{"formula": "BaGeF6", "sg": "R-3", "xc": "HSE", "lowest zone-centre optic mode frequency (negative when imaginary) [cm^-1]": 64.07}
{"formula": "WO2", "sg": "Fm-3m", "xc": "WC", "lowest zone-centre optic mode frequency (negative when imaginary) [cm^-1]": -66.34}